Simulation summary

compound; symmetry; system; functional; remark; result
CsCl-type NiAl(110) / about 10 Å of melt-quenched Ta2N / CsCl-type NiAl(110) junction; -; lowest-energy of 3 small samples, layers listed bottom to top, close-packed rows parallel; r2SCAN + Landauer transport; "this method missed its lab check on sharp joins of pure metals; a learned potential made the glass; the film is partly ordered"; "Sharvin-corrected specific resistance 3.41 fΩ m²; mean reflection coefficient for electrons 77.9 %; conductance per area from the Landauer formula 0.2284 ×10¹⁵ S/m²"
an isolated pair of neutral Rh and Sb atoms; -; lowest electronic state found, classical scattering by the repulsive part of the potential, by centre-of-mass energy; scalar-relativistic PBE0; not checked against measurements; "σm at 100 eV 5.31 Å²; σm at 300 eV 3.47 Å²; σm at 1000 eV 1.94 Å²; σm at 3000 eV 1.06 Å²"
NH2/NH-terminated β-Si3N4(0001) (6.0 NH2 nm⁻², 6.0 NH nm⁻²); -; band of the symmetric C-H stretch of CH3 bonded to N (one mode per cell) at the reacting site after the step N-H* + SiMe2(NMe2)2 → N-SiMe(NMe2)2* + CH4, 1.5 nm² per periodic cell; PBEsol; "not checked against measurements; the product may have lower forms"; out-of-plane IR intensity per cell 31 km/mol
one excess H2O in molecular or dissociated (2 OH) form in a-InGaZnO (In/Ga/Zn = 10/1/1); -; at a site beside a void where it rests at charge 0 as two hydroxyls, with O bonded to In at 2.24 Å, In at 2.24 Å, In at 2.25 Å, and O bonded to Zn at 1.95 Å, In at 2.15 Å; HISS; "a learned potential made the glass; not checked against measurements, and a related check on crystals missed; one site in one model"; energy of two hydroxyls relative to the intact molecule -0.46 eV
amorphous InGaZnO4 generated with a cooling rate of 3 K/ps; -; "Zn atom (bonded to 4 O; to 5 O without the defect; 3.45 Å from the defect) at an O vacancy (charge +2; the missing O was bonded to 1 In, 1 Ga and 1 Zn; nearest metals Zn at 2.3 Å, Zn at 2.8 Å, Ga at 3.0 Å, Ga at 3.0 Å and In at 3.2 Å)"; r2SCAN; "not checked against measurements; a learned potential made the glass; without the cell's charged background, about 0.2 eV higher per unit of positive charge; with the core hole its sign may differ"; "initial-state contribution to the Zn 1s binding energy shift from the average over Zn atoms in the defect-free film -0.25 eV; defect-induced initial-state shift in the Zn 1s binding energy of the same atom -0.16 eV"
(101) surface of α-cristobalite SiO2 with a single-silanol density of 4.9 nm⁻²; -; "etch step (*O)SiF3 + HBr(g) → *OH + SiBrF3(g) (HBr breaking the last Si-O back bond; once the site has reacted with 2 HF), A_cell = 1.63 nm²"; HSE06-D3(BJ)//r2SCAN+rVV10 with a CCSD(T) cluster correction; "r2SCAN+rVV10 missed its lab check on barriers; a higher saddle may lie on the way; the saddle covers only a later part of the step; the saddle covers only part of the step"; backward barrier from the surface-bound products 0.99 eV
wurtzite gallium mononitride; -; potassium atom occupying a gallium lattice site (KGa), charge state -2, free-carrier scattering neglected, directionally averaged; HSE06 (partly with r2SCAN force constants) + T-matrix and Boltzmann transport; "the same calculation in r2SCAN missed its lab check on dopants that give free carriers; the defect's scattering is probably a little low"; "defect concentration nd that lowers κL by 10% at 300 K 4.3e+18 per cm³; defect concentration nd that lowers κL by 50% at 300 K 6.1e+19 per cm³"
gas-phase reaction PH2F → PH + HF; -; -; r2SCAN-D4//PBE0-D3(BJ); "not checked against measurements; the program warned about an electronic state; the products need a change of spin"; Δ‡H at 298 K (one step) 299.9 kJ mol⁻¹
gaseous TaCl3(NHMe); -; name: trichloro(methylamido)tantalum; ωB97M-V//ωB97X-D3(BJ); not checked against measurements; adiabatic ionisation energy 6.63 eV
the reaction CH3N(CH)CH2* → CH3N(C)CH2* + H* on Ni-terminated δ-Ni2Si(100) (axes b < a < c); -; -; optB88-vdW//rev-vdW-DF2; the same calculation in rev-vdW-DF2 missed its lab check; intrinsic activation energy of the surface step, from the adsorbed reactant 0.99 eV
gas-phase ion-pair formation e⁻ + ZrCpH2 → ZrH2⁺ + Cp⁻ + e⁻; -; -; r2SCAN-D4//ωB97X-D3(BJ); not checked against measurements; 0 K thermochemical limit for the reaction 9.92 eV
substitutional W at a top-layer Al site of the Al-terminated RuAl(100) surface; -; -; rev-vdW-DF2; -; "height of the tungsten atom over the uppermost atoms of the pristine surface 0.00 Å; shift of W from its lattice site 0.00 Å; shortest W–Ru distance 2.45 Å; shortest W–Al distance 2.88 Å; Bader net atomic charge Q(W) 0.34 e; maximal displacement magnitude among host atoms 0.08 Å"
substitutional Si at the Al site in amorphous Al2O3 between two Mo(110) electrodes; -; in amorphous Al2O3, 3.1 Å from the outermost electrode layer at interface 1, site with 4 O nearest neighbours, areal density 8.9×10¹³ cm⁻²; LAK; "one site in one model; not checked against measurements"; formation energy at the electrode's Fermi level (against Si and fcc Al) 1.56 eV
isolated neutral As–Cd atom pair; -; lowest-lying state found, measured from the free-atom dissociation limit; scalar-relativistic LDA; not checked against measurements; "interaction energy at a separation of 1.3 Å 43.48 eV; interaction energy at a separation of 1.4 Å 27.73 eV; interaction energy at a separation of 1.5 Å 17.61 eV; interaction energy at a separation of 1.6 Å 11.02 eV; interaction energy at a separation of 1.8 Å 3.856 eV; interaction energy at a separation of 2 Å 0.847 eV"
the gas-phase dissociative electron attachment e⁻ + As(CF3)2 → As(CF3) + CF3⁻; -; -; B2GP-PLYP-D3(BJ)//ωB97X-D3(BJ); not checked against measurements; 0 K thermochemical limit for the reaction 0.72 eV
zinc-blende SiGe; F-43m; interstitial C, an ordered alloy, net spin 1 μB at charge +1 and 0 μB at charge 0; HSE06; -; "trap level Et − Ev (0/1+) 0.26 eV; trap depth Ec − Et (0/1+) 0.83 eV"
dissociation of adsorbed CCCC(C)O into CCCCC* and O* on Al-terminated θ-CuAl2(001); -; -; r2SCAN+rVV10//rev-vdW-DF2; "not checked against measurements; the surface itself rearranges"; ΔrE for separately adsorbed species -1.53 eV
gas-phase dissociative ionization e⁻ + MoCl5(SMe2) → MoCl5⁺ + Me2S + 2 e⁻; -; -; ωB97M-V//ωB97X-D3(BJ); not checked against measurements; 0 K thermochemical limit for the reaction 10.29 eV
reaction Al(iPr-amd)* → Al* + iPr-amd* on Co(0001); -; iPr-amd: N,N'-diisopropylacetamidinate; optB88-vdW//rev-vdW-DF2; this method puts whole depositions too far uphill; ΔrE for separately adsorbed species 1.17 eV
N dangling bond (backed by two Si) with added H near the interface of SiO2 on Si3N4; -; 2.9 Å deep in a-Si3N4, measured from interface 2; HSE06; "one site in one model; a lower structure may be missing; not checked against measurements"; "Eb(H) at constant q = 0 (vs. free H atom, Eb > 0 means bound) 4.87 eV; energy required to remove the H atom to a free atom, with the Fermi level at the VBM of amorphous Si3N4 4.87 eV; binding energy of H relative to a free H atom (positive if bound), Fermi level at midgap of amorphous Si3N4 3.99 eV; binding energy with respect to atomic H (positive = exothermic binding) at EF = EC of amorphous Si3N4 1.77 eV"
the reaction Ta(HBr)(NH2)Br* → Ta(NH2)Br* + HBr* on N-terminated ε-TaN(10-11); -; -; rev-vdW-DF2; this method missed its lab check; intrinsic activation energy of the surface step, from the adsorbed reactant 0.09 eV
GeO2 model cluster GeCl3-OGeH3 at the second transition state of its germanium–oxygen bond scission by HF in aqueous medium; -; "3 further explicit waters, etchant at 1 mol/L, associative path; at this point: Ge-O forms and H transfer"; B3LYP-D4/C-PCM; -; "Ge–O distance to the leaving group 1.826 Å; magnitude of the imaginary frequency ν‡ 39 cm-1; forming Ge–O bond distance 2.935 Å; angle between the forming bond and the leaving-group bond 73 degrees"
CH3* → CH2* + H* on the Ni/Si-terminated NiSi(010) surface (lattice parameters b < a < c); -; -; harmonic transition-state theory on r2SCAN+rVV10//rev-vdW-DF2; the same calculation in rev-vdW-DF2 missed its lab check on barriers; "log10 of the forward rate coefficient in s⁻¹ at 200 °C -2.6; log10 of the forward rate coefficient in s⁻¹ at 300 °C 0.0; log10 of the forward rate coefficient in s⁻¹ at 400 °C 1.9; log10 of the reverse rate constant in s⁻¹ at 300 °C, per site at unit coverages -1.3"
gaseous Ge(OMe)3; -; name: trimethoxogermanium; binary-encounter-Bethe (BEB) theory on Hartree-Fock orbitals with an ωB97M-V threshold; not checked against measurements; "total ionization cross section at an incident electron energy of 70 eV 15.3 Å²; total ionization cross section at an incident electron energy of 100 eV 15.3 Å²; total ionization cross section at an incident electron energy of 200 eV 12.6 Å²; total ionization cross section at an incident electron energy of 500 eV 7.61 Å²; total ionization cross section at an incident electron energy of 1000 eV 4.66 Å²"